crystal  symmetry  method  remark  result
Gd3Pt2In3  P-62m  PBEsol  -  ρ 10.85 g/cc; mean NN distance 2.960 angstrom; a-axis lattice constant 7.644 angstrom; unit-cell edge length c 3.647 angstrom; mean Gd-site bond distance (CN = 4) 2.928 angstrom
trigonal Ni₂Pd₄Au₃In₃  No. 156  r2SCAN  -  ρ 12.61 g/cc; mean NN distance 2.664 angstrom; a-axis lattice constant 4.472 angstrom; unit-cell edge length c 11.24 angstrom; average Au-site bond length (first coordination sphere) 2.924 angstrom
hexagonal MgSc₂HfO₆  No. 187  r2SCAN  -  ρ 5.347 g/cc; mean NN distance 2.004 angstrom; a-axis lattice constant 3.477 angstrom; unit-cell edge length c 11.53 angstrom; mean Mg-site bond distance (CN = 3) 1.989 angstrom
tetragonal Zr₂AuAl  No. 139  r2SCAN  -  ρ 8.772 g/cc; mean NN distance 2.998 angstrom; a-axis lattice constant 4.282 angstrom; unit-cell edge length c 8.393 angstrom; mean Zr-site bond distance (CN = 12) 3.008 angstrom
tetragonal Rb₅RhSO₂  No. 123  r2SCAN  -  ρ 3.474 g/cc; mean NN distance 2.579 angstrom; a-axis lattice constant 5.550 angstrom; unit-cell edge length c 9.225 angstrom; mean S-site bond distance (CN = 12) 3.742 angstrom
tetragonal MgIr₂Sn₂  No. 129  r2SCAN  doubtful  ρ 10.50 g/cc; mean NN distance 2.709 angstrom; a-axis lattice constant 4.246 angstrom
Al2NAs  Pmma  HSE06+D3  -  ρ 3.920 g/cc; mean NN distance 1.980 angstrom; a-axis lattice constant 5.080 angstrom; cell parameter along the b axis 3.566 angstrom; unit-cell edge length c 6.681 angstrom; mean As-site bond distance (CN = 5) 2.491 angstrom
tetragonal V₂PdSi₂  No. 127  r2SCAN  -  ρ 6.590 g/cc; mean NN distance 2.401 angstrom; a-axis lattice constant 6.256 angstrom; unit-cell edge length c 3.405 angstrom; mean V-site bond distance (CN = 15) 2.851 angstrom